With ωB97X-D3(BJ), we obtain for gaseous RuOCl2(CO)2 (remark: spin-contaminated; a ground state's spin is unsure) a total dipole moment of 0.65 D. Calculations on gaseous Zn(C13H22N)(Et) (C13H22N has SMILES Cc1c(C)c(CCN(C)C)[c-](C)c1C) (from the crystal with space group P21/c, 8 formula units per primitive cell) with rev-vdW-DF2 yield a permanent dipole moment of 4.11 D, a mean Zn–C bond distance of 2.157 Å and a mean Zn–N bond distance of 2.348 Å.